According to transition-state theory with Eckart tunneling on ωB97M-V//ωB97X-D3(BJ), the gas-phase reaction MoO2Br2 + Si(NH2)(OSiH3)3 → MoO(NHSi(OSiH3)3)(OH)Br2 (second reactant: a molecular model of an amino group on oxide; surface modeled: silicon oxynitride) (remark: not checked against measurements; another of the model's groups binds in the highest saddle, which may lie too low) has a log₁₀ of the second-order rate constant (cm³ molecule⁻¹ s⁻¹) in the infinite-pressure limit at 100 °C of -29.6, a log₁₀ of the second-order rate constant (cm³ molecule⁻¹ s⁻¹) in the infinite-pressure limit at 200 °C of -27.2, a log₁₀ of the second-order rate constant (cm³ molecule⁻¹ s⁻¹) in the infinite-pressure limit at 300 °C of -25.6 and a log₁₀ of the second-order rate constant (cm³ molecule⁻¹ s⁻¹) in the infinite-pressure limit at 400 °C of -24.4.

According to LDA, P42/nmc tetragonal Hf₀.₅Zr₀.₅O₂, Ba on 3.12% of cation sites, compensating O vacancies on 1.56% of O sites (polar-phase (001) in-plane lattice, ε_∥ = 0%, this phase in its lowest-energy epitaxial orientation, single quasirandom Zr₁₆Hf₁₅BaO₆₃ supercell) (remark: not checked against measurements; the tetragonal cell is distorted, and is tetragonal only on average) has a shortest edge length of the pseudo-cubic unit cell of 4.999 angstrom, a middle pseudocubic lattice parameter of 5.066 angstrom and a largest pseudocubic lattice parameter of 5.217 angstrom.

According to GGA-PBEsol, CaTiO₃ perovskite (1 Ti_Ca + 1 Ca vacancy per 8 f.u.) (lowest arrangement found, stress-free, space group Pmm2, pseudocubic axes a ≤ b ≤ c) (remark: not checked against measurements; includes local shifts around the defects) has a mean polar off-centring of titanium along the a axis of 0.000 angstrom, an avg. Ti polar shift ∥ b of 0.000 angstrom and a mean Ti polar displacement along the c axis of 0.244 angstrom.

According to ωB97M-V//PBE0-D3(BJ), gaseous Fe(dmap)3 (dmap: 1-dimethylamino-2-propoxo) has an energy of the quartet relative to the sextet of 50.6 kJ/mol.

At the ωB97M-V//r2SCAN+rVV10 level, the reaction O-H* + WCl5 → O-WCl4* + HCl on a-HfO₂ slab with 6.7 surface OH per nm² (1.19 nm² periodic slab model) (remark: r2SCAN+rVV10 missed its lab check on barriers; a higher saddle may lie on the way; includes a rearrangement of the surface; one patch of a glass that a learned potential made; other bonds change too; the saddle may be that of another motion) shows an activation energy from the adsorbed state of 0.94 eV.

At the HSE level, diffusion of interstitial Cr in hexagonal GaN (path: the lowest for long-range travel within one plane, charge +3) (remark: the supercell may bias an open shell's anisotropy; not checked against measurements) shows a minimum eigenvalue of ΔP_ij = P_ij(saddle) − ⟨P_ij(ground state)⟩, averaged over orientations, P being the elastic dipole tensor (positive for expansion) of 2.3 eV, a middle principal value of the elastic dipole difference between the transition state and the orientational average of the ground state, positive for expansion of 8.1 eV and a largest principal value of the saddle-point elastic dipole tensor relative to the orientationally averaged ground-state dipole tensor (positive for lattice expansion) of 12.3 eV.

According to r²SCAN, Nᵢ in 4H-SiC (4H polytype, charge +1, C1 but nearly Cs symmetry, local vibrational mode: the highest of 3, mainly a stretch of C-N) has a harmonic wavenumber of 1418 1/cm, a harmonic LVM frequency (defect nitrogen as ¹⁵N instead of ¹⁴N) of 1395 1/cm and a harmonic vibrational frequency with carbon-13 substituted for carbon-12 at a neighbouring site 1.32 Å from the defect's nitrogen atom of 1391 1/cm.

According to HSE06 (partly with r2SCAN force constants) + T-matrix and Boltzmann transport, Fe_In in cubic InP (F4̄3m) (charge state 0, 5 unpaired spins, defect concentration 1e20 cm⁻³, at 300 K in the relaxation time approximation) (remark: the same calculation in r2SCAN missed its lab check; leaves out scattering by the defect's spin or reorientation) has a phonon frequency at 50% thermal conductivity accumulation of 1.4 THz and a phonon mean-free-path threshold below which 50% of heat conduction occurs of 610 nm.

At the ωB97M-V//ωB97X-D3(BJ) level, the dissociative attachment process e + CF₃Cl → Cl + CF₃⁻ in the gas phase (remark: not checked against measurements) shows a thermochemical threshold at 0 K of 1.94 eV.

According to r2SCAN with HSE06 band edges, Sb on Sn's site in Zn2SnO4 (P4122) (in the growth that favours it most, with chemical potentials relative to the elements of -0.35 eV for Sb and -1.36 eV for Sn) (remark: not checked against measurements) has a formation energy at the VBM for charge state +1 of -2.77 eV and an E_form (E_F at midgap) of -1.14 eV.

According to a collision-limit estimate on CCSD(T)//PBE0-D3(BJ), the gas-phase reaction Cu(nacnac)(PMe3) → Cu(nacnac) + PMe3 (nacnac: N,N'-dimethyl-2,4-pentanediiminato) (remark: not checked against measurements) has a log10 of the upper-bound first-order rate constant (s⁻¹) in the high-pressure limit at 200 °C of 3.2, a log10 of the upper-bound first-order rate constant (s⁻¹) in the high-pressure limit at 300 °C of 5.9 and a log10 of the upper-bound first-order rate constant (s⁻¹) in the high-pressure limit at 400 °C of 7.7.

According to r2SCAN+rVV10, the reaction O-H* + butanal → O-(butanal·H)* on β-Si₃N₄(0001) with mixed OH/NH termination (6.0 and 6.0 groups per nm², respectively) (1.50 nm² periodic slab model) (remark: this method missed its lab check on barriers; an unconfirmed saddle; the slab has a lower form) has an activation energy from the adsorbed state of 0.73 eV and a saddle-point energy relative to the isolated reactants of -0.05 eV.

According to ωB97M-V//ωB97X-D3(BJ), the gas-phase dissociative ionization e⁻ + IrH(PF3)4 → Ir(PF3)4 + H⁺ + 2 e⁻ (remark: not checked against measurements) has a thermochemical threshold at 0 K of 17.10 eV.

According to LDA, (Sc, Mo) co-doped rutile TiO₂ with 2 Sc and 1 Mo on Ti sites in 8 formula units (clamped single-domain crystal at 0 K, lowest-energy atomic arrangement found, optimized at zero stress, space group Imm2, referred to ideal rutile axes a ≤ b) (remark: the same calculation in r2SCAN+rVV10 missed its lab check; the cell is polar, so this may be a frozen ferroelectric's response; undoped rutile TiO2 comes out much too soft) has a min. principal dielectric constant (static) of 23.5, an intermediate principal static dielectric constant of 56.0 and an ε_static (largest eigenvalue) of 81.7.

At the HSE level, an O vacancy with added 2 H near the interface of monoclinic HfO2(001) on amorphous SiO2 (1.5 Å into the monoclinic HfO2 from interface 1) (remark: one site in one model) shows a net spin moment, q = +1 of 1 μ_B and a Hirshfeld spin moment of the Hf atom carrying the most spin, charge state +1 of 0.61 μ_B.

At the r2SCAN ΔSCF on r2SCAN+rVV10 geometries level, an O atom (bonded to C; O-C 1.15 Å; one of 2 alike) of intact adsorbed Co(CO)3(NO) on bare Si(100) slab with p(2×2) dimer buckling (surface coverage 0.85 nm⁻²) (remark: its lab check passed, but had no case like this; less sure, as electrons probably drifted into a level that the hole pulls down) shows an O 1s binding energy (referenced to the vacuum level of the adsorbate-free surface, calibrated to one measured line) of 537.87 eV.

At the r2SCAN+rVV10 level, the reaction Ta-O + NH3 → Ta-NH2 + H-O of one molecule with one Ta-O bond in vitreous Ta₂O₅ (before the molecule arrives at one representative 2.07 Å Ta–O bond, attacked Ta coordinated by 6 O, leaving O by 3 Ta at 106° and 106° to that bond) (remark: a learned potential made the glass) shows a net atomic charge on the attacked Ta (Bader) of 2.95 e and a Bader effective charge of the departing O atom of -1.24 e.

At the transition-state theory on HSE06-D3(BJ)//r2SCAN+rVV10 level, the reaction O-H* + Ta(NMe2)5 → O-Ta(NMe2)4* + HNMe2 (Ta(NMe2)5 = pentakis(dimethylamido)tantalum) at a full inhibitor layer of acetic acid (bound by AcOH + OH* → C2H3O2* + H2O; 3.4 per nm²), less one molecule per cell, on a-SiO₂ slab with 4.1 surface OH per nm² (1.45 nm² slab cell, gas phase at 10 Pa) (remark: not checked against measurements; from a constrained structure, not a true saddle; one patch of a glass that a learned potential made; the slab has a lower form; with estimated vibrations) shows a log10(r_net / s⁻¹) per site at 150 °C, competing reactions neglected of -1.7, a log10(r_net / s⁻¹) per site at 250 °C, competing reactions neglected of -2.2 and a log10(r_net / s⁻¹) per site at 350 °C, competing reactions neglected of -2.5.

At the PBEsol on HSE06 geometries level, Ge_Ti in anatase TiO₂ (I4₁/amd) (charge +1, spin 1/2, about Cs symmetry, nucleus: Ge with 6 O at 1.83 to 1.97 Å, part of the defect, 1.97 Å from the atom with the most spin) shows a ⁷³Ge NQCC (eQV_zz/h) of 11.7 MHz and a spin density integrated over the atom's Voronoi cell of -0.007 electrons.

According to B2GP-PLYP-D3(BJ)//ωB97X-D3(BJ), the gas-phase dissociative electron attachment e⁻ + Al(CF3)Cl → AlCl + CF3⁻ (remark: not checked against measurements) has a thermochemical threshold at 0 K of -0.41 eV.

According to LAK on r2SCAN geometries, a Ga atom (bonded to 4 O at 1.80 to 1.89 Å) (the higher in coupling of 2 such) in amorphous Ga-Zn oxide (Ga:Zn = 2:1) (defect-free, quenched sample 2) (remark: such values missed their lab check; a learned potential made the glass; the sign means little, as η is near 1) has a ⁷¹Ga quadrupole coupling C_Q (eQV_zz/h) of -10.8 MHz.

At the r2SCAN+rVV10 level, the reaction Al* + 3 F* + SiH4(g) → Al vacancy + AlHF2(g) + SiH3F(g) at a top Al atom (originally bonded to 5 F) on 5-fold site of α-AlF₃(011̄2) (in-plane supercell area: 1.92 nm2) (remark: this method missed its lab check on which materials etch) shows an overall energy of reaction per atom etched of 6.16 eV.

At the LAK on r2SCAN geometries level, an In atom (neighbours O at 2.06, 2.10, 2.11, 2.17 and 2.22 Å; nearest metal In at 3.24 Å; 4.01 Å from the defect) at an O vacancy (charge +1; the missing O was bonded to 2 In and 1 Ga; nearest metals Ga at 1.7 Å, In at 2.0 Å, In at 2.1 Å, In at 3.1 Å and Ga at 3.2 Å) in amorphous In-Ga-Zn oxide (In:Ga:Zn = 4:2:3) (remark: not checked against measurements; a learned potential made the glass; the isotropic part lacks core polarization; this form is never the stable one in HSE06) shows a ¹¹⁵In hyperfine tensor average (A_xx + A_yy + A_zz)/3 of 154 MHz, a ¹¹⁵In A-tensor principal value (smallest by absolute value) of 148 MHz, an intermediate-magnitude principal value of the ¹¹⁵In hyperfine tensor of 149 MHz and a ¹¹⁵In HFCC (largest-magnitude principal component) of 164 MHz.

At the a mean-field microkinetic model on r2SCAN+rVV10//rev-vdW-DF2 (worse than guessing on published processes) level, Al₃Sc deposition on Al₃Sc(111) (mixed Al/Sc termination) by two-step ScBr₃–Al(CH₃CH(CH₂)CH₃)3 thermal ALD cycles (doses: 10 Pa for 2 s then 100 Pa for 10 s, with 5 s purges) (remark: this model missed its lab check; the cycles deposit an excess of the co-reactant's metal, with solid C favoured; the co-reactant alone keeps depositing its own metal) shows a net areal density of Al atoms added per cycle at 300 °C of 830 atoms/nm², a net areal density of Sc atoms added per cycle at 300 °C of 0.075 atoms/nm², a net areal density of Al atoms added per cycle at 400 °C of 41000 atoms/nm² and a net areal density of Sc atoms added per cycle at 400 °C of 0.024 atoms/nm².